Within r2SCAN+rVV10, NaCl-type thorium monoselenide (100)/trigonal hafnium disulfide (0001) is found to have a minimum distance across the interface d$_{min}$ of 2.70 Å and a potential step due to the interface dipole of -2.36 eV.
Within r2SCAN+rVV10, P6/mmm SrAg5(11-21) on P2/c GdTaO4(001) is found to have a minimum distance across the interface d$_{min}$ of 2.47 Å and a potential step due to the interface dipole of -0.211 eV.
Within r2SCAN+rVV10, α2-Ti$_{3}$Al (10$\bar{1}$0)/rhombohedral germanium telluride (11$\bar{2}$0) is found to have a minimum distance across the interface d$_{min}$ of 2.49 Å and a potential step due to the interface dipole of -1.22 eV.
Within r2SCAN+rVV10, Fm-3m Pt(111) grown on R-3m RbLaS2(0001) is found to have a minimum distance across the interface d$_{min}$ of 3.29 Å and a potential step due to the interface dipole of 3.32 eV.
Im-3m Mo(100) on Fm-3m CaO(100) was studied in r2SCAN+rVV10, where its minimum distance across the interface d$_{min}$ equals 2.34 Å and its potential step due to the interface dipole equals 3.00 eV.
Within r2SCAN+rVV10, α-Ta (110)/spinel magnesium orthogermanate (110) is found to have a minimum distance across the interface d$_{min}$ of 2.16 Å and a potential step due to the interface dipole of 0.201 eV.
Within r2SCAN+rVV10, P6/mmm NdGa2(0001) on C2/c SrSiO3(10-1) is found to have a minimum distance across the interface d$_{min}$ of 2.55 Å and a potential step due to the interface dipole of 0.985 eV.
Within r2SCAN+rVV10, hexagonal niobium diselenide (0001)/hexagonal cadmium sulfide (11$\bar{2}$0), coincidence cell 2 is found to have a minimum distance across the interface d$_{min}$ of 3.23 Å and a potential step due to the interface dipole of -0.00902 eV.
cubic carbon (111)/β-Mg$_{2}$Si (111) was studied in r2SCAN+rVV10, where its minimum distance across the interface d$_{min}$ equals 2.03 Å.
β′-TaRu (101)/orthorhombic platinum dioxide (100) was studied in r2SCAN+rVV10, where its minimum distance across the interface d$_{min}$ equals 1.88 Å and its potential step due to the interface dipole equals -2.28 eV.
B2 ErMg (110)/tetragonal lead titanate (100) was studied in r2SCAN+rVV10, where its minimum distance across the interface d$_{min}$ equals 2.02 Å and its potential step due to the interface dipole equals 0.142 eV.
α-Ta (110)/tetragonal zinc silicon arsenide (101) was studied in r2SCAN+rVV10, where its minimum distance across the interface d$_{min}$ equals 2.53 Å and its potential step due to the interface dipole equals 0.416 eV.